HSE06 ΔSCF on r2SCAN geometries run on non-crystalline InGaZnO4, Zn atom (neighbours O at 1.94, 1.99 and 2.12 Å; H at 1.54 Å; nearest metal Zn at 3.05 Å; 1.54 Å from the defect) at an O vacancy holding one H (charge -1; as H on metal; the missing O was bonded to 2 Ga and 2 Zn; nearest metals Zn at 2.0 Å, Ga at 2.0 Å, Zn at 2.0 Å, Ga at 2.4 Å and Zn at 3.3 Å) (remark: not checked against measurements; a learned potential made the glass; metals trap two of the electrons, and in HSE06 such forms are almost never as stable as charge +1; without the cell's charged background, about 0.2 eV higher per unit of positive charge) finished: EB(Zn 2p) − ⟨EB(Zn 2p, defect-free film)⟩ = -0.02 eV